Fm-3m Pt(110) on Pnma CsPbBr3(010) by r2SCAN+rVV10 (remark: this method failed a lab check: work of separation) → separation work 1.39 J m⁻²
I4/mmm Ca4Bi2O(001) on F-43m BeS(110) by r2SCAN+rVV10 → separation work 0.353 J m⁻², d_min (film–substrate) 2.88 Å, interfacial dipole energy -0.430 eV
Fm-3m LiCl(100) on P-3m1 SrZn2P2(0001) by r2SCAN+rVV10 → separation work 0.398 J m⁻², d_min (film–substrate) 2.66 Å, interfacial dipole energy -0.601 eV
Cmc21 Bi2SiO5(100) on P63mc GaN(11-20) by r2SCAN+rVV10 → separation work 2.71 J m⁻², d_min (film–substrate) 1.89 Å, interfacial dipole energy 0.565 eV
Fm-3m BaO(100) on Pnma CsPbBr3(010) by r2SCAN+rVV10 → separation work 0.608 J m⁻², d_min (film–substrate) 2.22 Å, interfacial dipole energy -2.55 eV
Pm-3m BaZrO3(110) on Pbam Bi2Al4O9(100) by r2SCAN+rVV10 → separation work 1.06 J m⁻², d_min (film–substrate) 2.36 Å, interfacial dipole energy 1.33 eV
Fm-3m Au(110) on Pnma LaRhO3(001) by r2SCAN+rVV10 (remark: this method failed a lab check: work of separation) → separation work 1.50 J m⁻²
P21/m TaS3(10-2) on Fm-3m RbCl(100) by r2SCAN+rVV10 (remark: this method failed a lab check: work of separation) → separation work 0.188 J m⁻²
Pna21 MgSiN2(010) on F-43m BN(110) by r2SCAN+rVV10 → separation work 1.15 J m⁻², d_min (film–substrate) 1.41 Å, interfacial dipole energy -1.80 eV
Fm-3m PtIn2(110) on Fm-3m SrSe(100) by r2SCAN+rVV10 (remark: this method failed a lab check: work of separation) → separation work 0.729 J m⁻²
I4/mmm CaO2(001) on P42/mnm MgSb2O6(100) by r2SCAN+rVV10 → separation work 0.411 J m⁻², d_min (film–substrate) 2.48 Å, interfacial dipole energy -0.452 eV
Fm-3m RbF(100) on F-43m ZnTe(110), fit 2 by r2SCAN+rVV10 → separation work 0.203 J m⁻², d_min (film–substrate) 1.92 Å, interfacial dipole energy -1.19 eV